intermetallic WFe₂Al [Fm3̄m], (110) slab, d_slab = 6.2 Å by EAM (force field) (remark: not the ground state) -> surface energy per unit area 1.86 J/m²
alumina (Al₂O₃) [R3m], (112̄0) slab, d_slab = 7.5 Å by PET-OMAD-S (machine-learned potential) -> surface energy per unit area 1.69 J/m² [experiment: Al2O3 (phase not stated): mean surface energy 0.905 J/m² (face)]
intermetallic TaAl [P4/mmm], (110) slab, d_slab = 11.9 Å by DFT (PBEsol) -> surface energy per unit area 2.27 J/m²
platinum nickel silicide PtNiSi₂ [Pmn2₁], (100) slab, d_slab = 7.0 Å by MACE-MPA-0 (machine-learned potential) -> surface energy per unit area 1.59 J/m²
In3PAsSb [Imm2], (100) surface, 6.6 Å film by vdW-DF-cx (remark: doubtful: it includes the strain energy of another functional's geometry) -> surface energy per unit area 0.64 J/m²
tantalum vanadium nitride TaVN₂ [Imm2], (100) slab, d_slab = 7.2 Å by MACE-MPA-0 (machine-learned potential) -> surface energy per unit area 2.00 J/m²
zinc metaphosphate (ZnP₂O₆) [C2/c], (001) slab, d_slab = 9.5 Å by DFT (PBE) -> surface energy per unit area 0.92 J/m²
intermetallic AgCu [C2/m], (001) slab, d_slab = 8.6 Å by EAM (force field) -> surface energy per unit area 1.19 J/m²
fcc copper, (111) slab, d_slab = 16.5 Å by r2SCAN+D3(BJ) (remark: doubtful: it includes the strain energy of another functional's geometry) -> surface energy per unit area 2.06 J/m² [experiment: Cu (Fm-3m): mean surface energy 1.67 J/m² (solid-vapour, used for boundary data at 1065 C)]
Nb2O5 [Pmmn], (010) surface, 12.9 Å film by SevenNet-0 (machine-learned potential) -> surface energy per unit area 0.61 J/m²
cobalt platinum silicide CoPtSi₂ [Pmc2₁], (010) slab, d_slab = 11.8 Å by DFT (PBEsol) -> surface energy per unit area 2.36 J/m²
intermetallic FePtNi [P3m1], (112̄0) slab, d_slab = 4.0 Å by PET-OMat-S (machine-learned potential) -> surface energy per unit area 2.12 J/m²
TiGeSi [C2/c], (001) slab, d_slab = 8.6 Å by DFT (PBEsol) -> surface energy per unit area 1.94 J/m²
intermetallic NaYBi [I4/mmm], (100) slab, d_slab = 4.5 Å by DFT (PBE) -> surface energy per unit area 0.68 J/m²
intermetallic PdNi₂ [I4/mmm], (101) slab, d_slab = 12.9 Å by DFT (PBE) -> surface energy per unit area 1.83 J/m²
WMoGe2Si2 [Cmmm], (010) surface, 8.1 Å film by DFT (PBE) -> surface energy per unit area 1.62 J/m²
Na₃HF₂ [C2/m], (100) slab, d_slab = 10.0 Å by PW91 (remark: doubtful: it includes the strain energy of another functional's geometry) -> surface energy per unit area 0.52 J/m²
scandium vanadium boride ScVB₂ [P2₁/m], (010) slab, d_slab = 6.1 Å by r2SCAN+rVV10 (remark: doubtful: it includes the strain energy of another functional's geometry) -> surface energy per unit area 2.91 J/m²
SnSiO₄ [Cmmm], (010) slab, d_slab = 9.7 Å by PET-OMAD-S (machine-learned potential) -> surface energy per unit area 1.35 J/m²
GeSiO₄ [Pmn2₁], (100) slab, d_slab = 8.4 Å by DFT (PBEsol) -> surface energy per unit area 2.32 J/m²
CdZnSSe [R3m], (112̄0) slab, d_slab = 10.0 Å by PBE+D3(BJ) (remark: doubtful: it includes the strain energy of another functional's geometry) -> surface energy per unit area 0.51 J/m²
indium gallium bismuth iodide InGaBiI [P6₃mc], (101̄0) slab, d_slab = 8.8 Å by MACE-MPA-0 (machine-learned potential) -> surface energy per unit area 0.10 J/m²
indium gallium aluminum phosphide InGa₂AlP₄ [Cm], (010) slab, d_slab = 5.9 Å by DFT (PBEsol) -> surface energy per unit area 0.79 J/m²
chalcopyrite ZnGeP2 [I-42d], (110) surface, 7.8 Å film by DFT (PBE) -> surface energy per unit area 0.72 J/m²